{"compound": "amorphous InGaZnO4", "system": "Zn atom (bonded to 4 O at 1.96 to 2.07 Å), defect-free, quenched sample 6", "method": "r²SCAN", "remark": "such values missed their lab check; a learned potential made the glass", "⁶⁷Zn C_Q [MHz]": -14.9, "quadrupolar asymmetry": 0.27}